DFT results

## Hf₂S₂SeTe (space group P3m1), (0001) in-plane biaxial strain of -1.2%
PBE+D3(BJ) results
unit-cell parameter a: 3.560 Å
cell length c: 12.80 Å
density: 7.421 g/cm3
average nearest-neighbor distance ⟨dNN⟩: 2.622 Å
shortest S–neighbor distance in the first coordination shell: 2.510 Å
d_max from S to its first coordination shell: 2.555 Å

## Zr₃Ta₃Ga₄ (space group Amm2), (001) in-plane biaxial strain of -1.6%
DFT-PBE results
unit-cell parameter a: 3.484 Å
b-axis lattice constant: 9.948 Å
cell length c: 10.30 Å
density: 10.18 g/cm3
average nearest-neighbor distance ⟨dNN⟩: 2.629 Å
shortest Ga–neighbor distance in the first coordination shell: 2.490 Å

## Sn₆PbSi₃ (space group Cm), [100] axis strained uniaxially by -4.5%
DFT-r2SCAN results
unit-cell parameter a: 21.83 Å
b-axis lattice constant: 4.445 Å
cell length c: 6.372 Å
density: 5.577 g/cm3
average nearest-neighbor distance ⟨dNN⟩: 2.569 Å
shortest Pb–neighbor distance in the first coordination shell: 2.692 Å

## Pt10HgPbSi2 (space group Pmmm)
DFT-PBEsol results
unit-cell parameter a: 3.956 Å
b-axis lattice constant: 7.161 Å
cell length c: 7.909 Å
density: 17.90 g/cm3
average nearest-neighbor distance ⟨dNN⟩: 2.541 Å
shortest Pt–neighbor distance in the first coordination shell: 2.436 Å